Formula & Space group & Case & Functional & Remark & CBM effective mass [m₀] \\
\hline
HfSi2N4 & Cc & -2.4% uniaxial strain parallel to [100] & DFT-PBE & - & 0.50 \\
YSc2InN4 & P2/m & - & DFT-PBEsol & - & 0.27 \\
orthorhombic NaOH & - & ε_biax = +4.5% in the (001) plane & DFT (r2SCAN) & - & 0.53 \\
AlNbO4 & P21/c & external pressure of 3 GPa & PW91 & doubtful & 1.16 \\
Pb4Zr2Sb2O13 & Imm2 & external pressure of 3 GPa & DFT-PBEsol & - & 0.35 \\
NaLiAs2Se4 & Cm & - & DFT-PBEsol & - & 0.13 \\
SrPbHf2O6 & I-42m & - & WC & doubtful & 0.45 \\
Ga2Al3N5 & I-4m2 & external pressure of 6 GPa & DFT (r2SCAN) & - & 0.29 \\